First-principles data

Crystal & Space group & Method & Result \\
\hline
As1 Co1 Ir1 O6 & #163 & r2SCAN+U & rms displacement along one axis at 298 K (Co) 0.071 Å; rms displacement along one axis at 298 K (Ir) 0.055 Å; rms displacement along one axis at 298 K (As) 0.063 Å; rms displacement along one axis at 298 K (O) 0.072 Å \\
AlVO3 & P21/m & r2SCAN+U & rms displacement along one axis at 298 K (Al) 0.062 Å; rms displacement along one axis at 298 K (V) 0.059 Å; rms displacement along one axis at 298 K (O) 0.070 Å \\
CaTaF7 & P21/m & DFT (r2SCAN) & rms displacement along one axis at 298 K (Ca) 0.106 Å; rms displacement along one axis at 298 K (Ta) 0.083 Å; rms displacement along one axis at 298 K (F) 0.124 Å \\
ordered Sr$_{0.5}$Ca$_{1.5}$Ge & #26 & DFT (r2SCAN) & rms displacement along one axis at 298 K (Sr) 0.115 Å; rms displacement along one axis at 298 K (Ca) 0.119 Å; rms displacement along one axis at 298 K (Ge) 0.107 Å \\
Cu1 O1 Te1 Y1 & #129 & DFT (r2SCAN) & rms displacement along one axis at 298 K (Y) 0.081 Å; rms displacement along one axis at 298 K (Cu) 0.152 Å; rms displacement along one axis at 298 K (O) 0.084 Å; rms displacement along one axis at 298 K (Te) 0.105 Å \\
Ge1 O6 Sr1 Te1 & #149 & DFT (r2SCAN) & rms displacement along one axis at 298 K (Sr) 0.085 Å; rms displacement along one axis at 298 K (Ge) 0.067 Å; rms displacement along one axis at 298 K (Te) 0.063 Å; rms displacement along one axis at 298 K (O) 0.084 Å \\
F4 Mg1 Ni1 & #109 & r2SCAN+U & rms displacement along one axis at 298 K (Mg) 0.077 Å; rms displacement along one axis at 298 K (Ni) 0.071 Å; rms displacement along one axis at 298 K (F) 0.093 Å \\
Cu3 Se1 Ta1 Te3 & #160 & r2SCAN+rVV10 & rms displacement along one axis at 298 K (Cu) 0.117 Å; rms displacement along one axis at 298 K (Ta) 0.083 Å; rms displacement along one axis at 298 K (Te) 0.101 Å; rms displacement along one axis at 298 K (Se) 0.102 Å \\
Co2 In1 O6 Sn1 & #146 & r2SCAN+U & rms displacement along one axis at 298 K (Co) 0.062 Å; rms displacement along one axis at 298 K (In) 0.062 Å; rms displacement along one axis at 298 K (Sn) 0.057 Å; rms displacement along one axis at 298 K (O) 0.071 Å \\
Nb3Rh & Pm-3n & DFT (r2SCAN) & rms displacement along one axis at 298 K (Nb) 0.064 Å; rms displacement along one axis at 298 K (Rh) 0.067 Å \\
Hf1 P2 & #62 & DFT (r2SCAN) & rms displacement along one axis at 298 K (Hf) 0.058 Å; rms displacement along one axis at 298 K (P) 0.068 Å \\
FeAsO4 & Imma & r2SCAN+U & rms displacement along one axis at 298 K (Fe) 0.074 Å; rms displacement along one axis at 298 K (As) 0.069 Å; rms displacement along one axis at 298 K (O) 0.090 Å \\
Fe1 Ni1 Sb2 Zr2 & #160 & DFT (r2SCAN) & rms displacement along one axis at 298 K (Zr) 0.063 Å; rms displacement along one axis at 298 K (Fe) 0.062 Å; rms displacement along one axis at 298 K (Ni) 0.070 Å; rms displacement along one axis at 298 K (Sb) 0.063 Å \\
Cs2PbO2 & P-1 & r2SCAN+rVV10 & rms displacement along one axis at 298 K (Cs) 0.149 Å; rms displacement along one axis at 298 K (Pb) 0.139 Å; rms displacement along one axis at 298 K (O) 0.152 Å \\
Rb2CuCl3 & Pnma & r2SCAN+rVV10 & rms displacement along one axis at 298 K (Rb) 0.147 Å; rms displacement along one axis at 298 K (Cu) 0.167 Å; rms displacement along one axis at 298 K (Cl) 0.143 Å \\
Ga1 O8 Sr4 Ta1 & #65 & DFT (r2SCAN) & rms displacement along one axis at 298 K (Sr) 0.083 Å; rms displacement along one axis at 298 K (Ga) 0.061 Å; rms displacement along one axis at 298 K (Ta) 0.055 Å; rms displacement along one axis at 298 K (O) 0.092 Å \\
Mg1 O3 V1 & #63 & r2SCAN+U & rms displacement along one axis at 298 K (Mg) 0.079 Å; rms displacement along one axis at 298 K (V) 0.071 Å; rms displacement along one axis at 298 K (O) 0.102 Å \\
Heusler Pd$_2$MnAl & - & DFT (r2SCAN) & rms displacement along one axis at 298 K (Pd) 0.093 Å; rms displacement along one axis at 298 K (Mn) 0.087 Å; rms displacement along one axis at 298 K (Al) 0.091 Å \\
2H-AuAlO2 & P63/mmc & DFT (r2SCAN) & rms displacement along one axis at 298 K (Au) 0.066 Å; rms displacement along one axis at 298 K (Al) 0.060 Å; rms displacement along one axis at 298 K (O) 0.065 Å \\
Cu1 P3 Si2 & #9 & DFT (r2SCAN) & rms displacement along one axis at 298 K (Cu) 0.088 Å; rms displacement along one axis at 298 K (Si) 0.076 Å; rms displacement along one axis at 298 K (P) 0.075 Å \\
Ga2 Sb4 Sr3 & #15 & r2SCAN+rVV10 & rms displacement along one axis at 298 K (Sr) 0.124 Å; rms displacement along one axis at 298 K (Ga) 0.113 Å; rms displacement along one axis at 298 K (Sb) 0.109 Å \\
YScS3 & Pnma & DFT (r2SCAN) & rms displacement along one axis at 298 K (Y) 0.092 Å; rms displacement along one axis at 298 K (Sc) 0.094 Å; rms displacement along one axis at 298 K (S) 0.089 Å \\
jeremejevite (Al$_6$(BO$_3$)$_5$F$_3$) & - & DFT (r2SCAN) & rms displacement along one axis at 298 K (Al) 0.057 Å; rms displacement along one axis at 298 K (B) 0.061 Å; rms displacement along one axis at 298 K (O) 0.065 Å; rms displacement along one axis at 298 K (F) 0.071 Å \\
La2 O3 & #167 & DFT (r2SCAN) & rms displacement along one axis at 298 K (La) 0.078 Å; rms displacement along one axis at 298 K (O) 0.099 Å \\
Ba1 Mn1 S3 Sr1 & #62 & r2SCAN+rVV10 & rms displacement along one axis at 298 K (Ba) 0.095 Å; rms displacement along one axis at 298 K (Sr) 0.108 Å; rms displacement along one axis at 298 K (Mn) 0.100 Å; rms displacement along one axis at 298 K (S) 0.101 Å \\
BaZnOS & Cmcm & DFT (r2SCAN) & rms displacement along one axis at 298 K (Ba) 0.092 Å; rms displacement along one axis at 298 K (Zn) 0.086 Å; rms displacement along one axis at 298 K (O) 0.110 Å; rms displacement along one axis at 298 K (S) 0.092 Å \\
Bi2 O2 Sr5 & #123 & r2SCAN+rVV10 & rms displacement along one axis at 298 K (Sr) 0.107 Å; rms displacement along one axis at 298 K (Bi) 0.102 Å; rms displacement along one axis at 298 K (O) 0.098 Å \\
S1 Se2 Y2 & #63 & DFT (r2SCAN) & rms displacement along one axis at 298 K (Y) 0.092 Å; rms displacement along one axis at 298 K (Se) 0.094 Å; rms displacement along one axis at 298 K (S) 0.089 Å \\
SrScAsH2 & Cmcm & DFT (r2SCAN) & rms displacement along one axis at 298 K (Sr) 0.088 Å; rms displacement along one axis at 298 K (Sc) 0.078 Å; rms displacement along one axis at 298 K (As) 0.082 Å; rms displacement along one axis at 298 K (H) 0.151 Å \\
Al1 C1 Ti2 & #160 & DFT (r2SCAN) & rms displacement along one axis at 298 K (Ti) 0.055 Å; rms displacement along one axis at 298 K (Al) 0.088 Å; rms displacement along one axis at 298 K (C) 0.062 Å \\
K1 O2 Sc1 & #166 & DFT (r2SCAN) & rms displacement along one axis at 298 K (K) 0.095 Å; rms displacement along one axis at 298 K (Sc) 0.065 Å; rms displacement along one axis at 298 K (O) 0.074 Å \\
D019 Mn3Ga & P63/mmc & DFT (r2SCAN) & rms displacement along one axis at 298 K (Mn) 0.082 Å; rms displacement along one axis at 298 K (Ga) 0.080 Å \\